Simulation summary

According to GGA-PBEsol, a film, in (001) orientation, of Mn2Fe3 (t_film ≈ 13 Å, surface ∥ parent {310}_cubic, outermost Mn → Co) has a theoretical band gap of 0.00 eV. At the HSEsol level, the neutral phosphorus vacancy (site 2 of 5) in Ga3Al3P5As (P1, No. 1) (supercell size: 24 atoms) shows a theoretical widest gap near the Fermi level of 0.342 eV and a theoretical gap between filled and empty levels of 0.000 eV. According to GGA-PBEsol, Rb2SnBr2Cl4 (I4/mmm, No. 139) has a mean electron effective mass of 0.41 electron masses. According to PBE+D3(BJ), GeSSe (P3m1) has a shear modulus (Hill average) of 23.86 GPa, a Young's modulus (Hill average) of 59.82 GPa, an elastic constant C11 of 134.1 GPa, an elastic constant C12 of 42.66 GPa, an elastic constant C13 of 15.34 GPa and an elastic constant C33 of 35.06 GPa. At the DFT-LDA level, a neutral Ta vacancy (4-fold site) in Ta5Si3 (Fmmm) (32-atom cell) shows a density of states within about 0.4 eV of the Fermi level of 0.376 states/eV per atom. At the HSE06@PBE level, the (11-20) surface of KCaCO3F (P-6m2) (12.9 Å film) shows a theoretical band gap of 5.64 eV. According to PBEsol+U, HfZrTiGeO8 (P222, No. 16) (remark: doubtful) has a hole mass (harmonic mean over directions) of 2.571 m_e. According to r²SCAN+D3(BJ), HfPtS2Se2 (Pm, No. 6) has a lattice constant a of 5.955 Å, a lattice constant b of 3.653 Å, a lattice constant c of 6.012 Å, a density of 7.563 g/cm³, a mean distance to the nearest neighbour of 2.473 Å and a β of the conventional cell of 90.45 °. At the GGA-PBE level, a (0 0 1)-oriented surface of PtCu4 (Immm, No. 71) (13.0-Å-thick slab) (remark: doubtful: it includes the strain energy of another functional's geometry) shows a surface energy of 2.05 J/m². According to GGA-PBEsol, SrCa2Ga3Ge3H3 (R3, No. 146) has a density of 4.727 g/cm³, a lattice constant a of 7.158 Å, a lattice constant c of 14.20 Å, a mean distance from Ca to its 3 nearest neighbours of 2.369 Å and a mean distance from Sr to its 3 nearest neighbours of 2.489 Å. At the r²SCAN+rVV10 level, SiH (P-3m1, No. 164) shows a formation energy of 0.05 eV per atom. At the r²SCAN level, substitutional arsenic on the sulfur site in corderoite (Hg3S2Cl2) (I213, No. 199) (1/8 substitution) shows a substitution energy of 1.50 eV. According to LAK, substitutional bismuth on the germanium site in β-Ge3N4 (1/12 substitution) (remark: doubtful: the moment doesn't fit the electron count, so bands are partly filled on this k-mesh) has a net spin moment of the cell of 0.500 μB and a largest spin moment on one atom of 0.103 μB. At the AM05 level, a film, in (010) orientation, of VNi2 (roughly 7 Å in thickness, outermost V sites occupied by Cr) shows a density of states within about 0.2 eV of the Fermi level of 1.269 states/eV per atom, a spin polarisation near the Fermi level of 0.85 % and a largest spin moment on one atom of 2.818 μB. According to GGA-PBEsol, a (1 1 0)-oriented surface of rock-salt PbSe (Fm-3m, No. 225) (8.6-Å-thick slab) has a mean distance to the nearest neighbour of 2.843 Å, a distance between the film's outermost nuclei of 6.310 Å and a shortest distance between two atoms of 2.837 Å. At the r²SCAN level, substitutional nitrogen on the carbon site in a sheet of Nb2CS2 (25% N substitution) shows a density of states within about 0.4 eV of the Fermi level of 0.245 states/eV per atom. According to DFT-LDA, a (1 0 0)-oriented surface of MgCuP (Pnma, No. 62) (12.9-Å-thick slab) has a theoretical band gap of 0.00 eV. According to PBE0, substitutional nitrogen on the oxygen site (3-fold site) in M'-YTaO4 (6.25% N substitution) has a theoretical gap between filled and empty levels of 3.101 eV, a net spin moment of the cell of 1 μB and a largest spin moment on one atom of 0.597 μB. At the HSE06@PBE level, P substituting for O (site 4 of 4) in Y2TaNbO8 (C2) (1 in 16) shows a theoretical gap between filled and empty levels of 1.232 eV, a net spin moment of the cell of 1 μB and a largest spin moment on one atom of 0.259 μB. According to r²SCAN, a (1 1 0)-oriented surface of FeCoB (Fmmm, No. 69) (7.1-Å-thick slab) has a work function of 4.26 eV. According to PBEsol+D3, the neutral gallium vacancy (site 4 of 4) in In2Ga2S2TeSe (P31m, No. 157) (24-atom supercell, elemental reference states) (remark: doubtful: it includes the strain energy of another functional's geometry) has a formation energy of 2.85 eV. According to SCAN, the neutral tellurium vacancy (site 6 of 6) in a sheet of BiSb3Te6 (supercell size: 20 atoms) (remark: doubtful) has an ionization potential of 4.73 eV. At the GGA-PBEsol level, a (11-20)-oriented surface of InGaNAs (P3m1, No. 156) (5.6-Å-thick slab) shows an electron affinity of 4.68 eV. At the GGA-PBEsol level, a (1 0 0)-oriented surface of HfTiO4 (Pmn21, No. 31) (5.8-Å-thick slab) shows an electron affinity of 3.45 eV. At the PBE+D3(BJ) level, substitutional antimony on the germanium site in SnGeS4 (I41/a, No. 88) (1/10 substitution) shows a substitution energy of 1.49 eV. At the r²SCAN+rVV10 level, a (0 0 1)-oriented surface of Ta2NbSi6 (C222, No. 21) (6.6-Å-thick slab) (remark: doubtful: it includes the strain energy of another functional's geometry) shows a surface energy of 2.78 J/m². At the GGA-PBE level, a (11-20)-oriented surface of Ge2Si (P3m1, No. 156) (film thickness: 4.0 Å, termination: H) shows an electron affinity of 2.84 eV. According to GGA-PBEsol, a (11-20)-oriented surface of Be3CdS3Se (R3m, No. 160) (5.4-Å-thick slab) has a mean distance to the nearest neighbour of 2.129 Å, a distance between the film's outermost nuclei of 4.730 Å and a shortest distance between two atoms of 2.022 Å. At the GGA-PBE level, substitutional chlorine on the carbon site in LaB4C2 (Amm2, No. 38) (1/8 substitution) shows a substitution energy of 0.95 eV. According to GGA-PBE, a neutral zinc antisite on the tin site in ZnSnP2 (P-4m2, No. 115) (32-atom supercell, elemental reference states) has a formation energy of 1.03 eV. According to GGA-PBE, a neutral Ta-on-Nb antisite in TaNb2C3 (Immm) (30-atom cell) has a density of states within about 0.4 eV of the Fermi level of 0.351 states/eV per atom. According to GGA-PBE, a film, in (111) orientation, of Zr3Al (roughly 8 Å in thickness, outermost Al sites occupied by Tl) has a mean distance to the nearest neighbour of 3.006 Å, a height between the outermost atoms of 5.754 Å and a distance from a replaced site to the nearest atom of the rest of the film of 3.133 Å.